Calculated properties

Compound & Symmetry & Case & Theory & Remark & Calculated band gap [eV] & expt. \\
\hline
Cd4Mg2S3Se3 & P3m1 & P = 8 GPa & HSE06@PBE & - & 2.12 & - \\
MoSSeTe2V & P3m1 & P = 1.5 GPa & DFT-LDA & - & 0.00 & - \\
α-Bi2O5Se & - & - & HSE & - & 4.04 & - \\
SeSnTe2Zn2 & P3m1 & - & DFT-LDA & - & 0.00 & - \\
O1-NiO2 & P-3m1 & +0.5% biaxial strain in the (0001) plane & PBE0 & - & 2.90 & - \\
MoS2 & - & sheet & HSE & - & 2.31 & - \\
NbO6Sr2Zr & P4/mmm & P = 6 GPa & r²SCAN & - & 0.00 & - \\
scandium sesquioxide (Sc2O3) & R-3c & - & HSE & - & 6.08 & Sc2O3 (cubic, Ia-3): band gap = 6.0 eV \\
Co3Li2NiO8 & R3m & P = 3 GPa & GGA-PBE & - & 0.00 & - \\
Hf3Si3N8 & Pm & - & HSE06@PBE & - & 3.37 & - \\
NbS7SeW3 & P3m1 & - & GGA-PBE & - & 0.00 & - \\
CdMg2O4Zn & P4/mmm & - & HSE06@PBE & - & 1.62 & - \\
ScAsO4 & I-4 & - & HSE03 & - & 6.09 & - \\
S2Se3SnTeZr2 & - & free-standing 2D crystal & HSE & doubtful: the result may owe much to the strain of another method's geometry & 0.00 & - \\
B3InN4 & P3m1 & - & GGA-PBE & - & 0.00 & - \\
Sc2GaIn3N6 & Cm & -2% biaxial strain in the (100) plane & GGA-PBE & - & 1.39 & - \\